- Ni6As (P63/m): DFT (PBE) ρ 9.01 g/cm3, E_compound − E_competing phases 50 meV/atom, cohesive energy (E_coh) 4.57 eV atom⁻¹, density of states at the Fermi level 1.54 per eV per atom